Within DD-RSH-CAM, a Ga substitutional on C (Ga<sub>C</sub>) in orthorhombic Si<sub>2</sub>CN<sub>4</sub> [Aea2] (remark: this method missed its lab check on levels) is found to have a zero-phonon line for electron capture in charge state 0 of 4.73 eV, a reorganization energy for electron capture by the q = 0 defect of 0.93 eV, a mean phonon energy ħω for electron capture at q = 0 of 88 meV, a Huang–Rhys factor S (lower bound, electron capture, q = 0) of 10.5, a configuration-coordinate crossing-point barrier for electron capture by the 0 charge state of 3.90 eV and a luminescence band maximum for radiative capture of an electron by the defect with charge 0 of 3.80 eV.
Within r2SCAN with HSE06 band edges, a Na substitutional on Ga (Na<sub>Ga</sub>) in luzonite-type Ga<sub>0.75</sub>Al<sub>0.25</sub>As (atomically ordered alloy) is found to have a zero-phonon line for electron capture in charge state -1 of 1.01 eV, a reorganization energy for electron capture by the q = -1 defect of 0.21 eV, a mean phonon energy ħω for electron capture at q = -1 of 21 meV, a Huang–Rhys factor S (lower bound, electron capture, q = -1) of 9.8, a configuration-coordinate crossing-point barrier for electron capture by the -1 charge state of 0.78 eV and an emission linewidth at 300 K for electron capture by the -1 charge state of 0.25 eV.
Within DD-RSH-CAM, the Pd interstitial (Pd<sub>i</sub>) in cubic ordered Mg<sub>0.25</sub>Zn<sub>0.75</sub>Se [P-43m] (atomically ordered alloy) (remark: a lower state may be missing; this method missed its lab check on levels) is found to have a zero-phonon line for electron capture in charge state +1 of 2.06 eV, a reorganization energy for electron capture by the q = +1 defect of 0.70 eV, a luminescence band maximum for radiative capture of an electron by the defect with charge +1 of 1.37 eV and an emission linewidth at 300 K for electron capture by the +1 charge state of 0.45 eV.
A Nb substitutional on Ga (Nb<sub>Ga</sub>) in monoclinic ordered Ga<sub>0.125</sub>Al<sub>0.875</sub>N [Cm] (atomically ordered alloy) was studied in DD-RSH-CAM, where its zero-phonon line for hole capture in charge state +1 equals 3.21 eV, its lattice relaxation energy for hole capture by the +1 charge state equals 0.84 eV, its avg. phonon energy (h⁺ capture at q = +1) equals 89 meV, its lower bound on the Huang–Rhys factor S for hole capture in charge state +1 equals 9.4, its classical hole capture barrier from the configuration coordinate diagram (initial charge +1) equals 1.68 eV and its luminescence band maximum for radiative capture of a hole by the defect with charge +1 equals 2.37 eV.
A Cr substitutional on Sb (Cr<sub>Sb</sub>) in monoclinic BiSbTe<sub>3</sub> [P2/m] (atomically ordered alloy) was studied in DFT-HSE06 (remark: an unsure finite-size correction; this method missed its lab check on levels), where its zero-phonon line for hole capture in charge state -1 equals 0.39 eV.
A Sr substitutional on Al (Sr<sub>Al</sub>) in cubic ordered Ga<sub>0.75</sub>Al<sub>0.25</sub>P [P-43m] (atomically ordered alloy) was studied in DD-RSH-CAM (remark: this method missed its lab check on levels), where its zero-phonon line for electron capture in charge state 0 equals 1.60 eV, its reorganization energy for electron capture by the q = 0 defect equals 0.17 eV, its mean phonon energy ħω for electron capture at q = 0 equals 28 meV, its configuration-coordinate crossing-point barrier for electron capture by the 0 charge state equals 2.98 eV, its luminescence band maximum for radiative capture of an electron by the defect with charge 0 equals 1.43 eV and its emission linewidth at 300 K for electron capture by the 0 charge state equals 0.23 eV.
Within r2SCAN with HSE06 band edges, interstitial Pd in ceria (CeO2) [Fm-3m] (remark: a lower state may be missing) is found to have a zero-phonon line for hole capture in charge state +1 of 2.13 eV, a lattice relaxation energy for hole capture by the +1 charge state of 0.83 eV, an avg. phonon energy (h⁺ capture at q = +1) of 44 meV, a lower bound on the Huang–Rhys factor S for hole capture in charge state +1 of 18.6, a classical hole capture barrier from the configuration coordinate diagram (initial charge +1) of 0.51 eV and a photoluminescence linewidth at 300 K for recombination of a valence-band hole with the defect in charge state +1 of 0.54 eV.
Within DD-RSH-CAM, a Cr substitutional on Al (Cr<sub>Al</sub>) in cubic ordered AlSb<sub>0.75</sub>As<sub>0.25</sub> [P-43m] (atomically ordered alloy) (remark: this method missed its lab check on levels) is found to have a zero-phonon line for electron capture in charge state 0 of 0.98 eV, a reorganization energy for electron capture by the q = 0 defect of 0.12 eV, a mean phonon energy ħω for electron capture at q = 0 of 31 meV, a Huang–Rhys factor S (lower bound, electron capture, q = 0) of 3.8, a configuration-coordinate crossing-point barrier for electron capture by the 0 charge state of 1.57 eV and a luminescence band maximum for radiative capture of an electron by the defect with charge 0 of 0.86 eV.